DFT results

Compound; Space group; Case; Functional; Theoretical min. direct gap [eV]
InAlO3; R3c; (11-20) surface, 5.1 Å film; LDA; 1.707
MgCd3S2Se2; Cm; (010) surface, 8.4 Å film; HSE06@PBE; 2.715
Mg2SnS3 (magnesium tin sulfide); P-3m1, No. 164; (10-10) slab, 16.4 Å film; r²SCAN+D3(BJ); 1.050
zirconium disulfide (ZrS2); P63mc, No. 186; sheet, 2 layers; LDA; 1.504